Q: What does TM give for monoclinic Cs<sub>2</sub>PuBrCl<sub>5</sub> in Cm, no. 8 (remark: doubtful: it includes the strain energy of another functional's geometry)?
A: The energy of mixing from Cs2PuCl6 and Cs2PuBr6 in the P-3m1 structure is 2.987 meV/atom.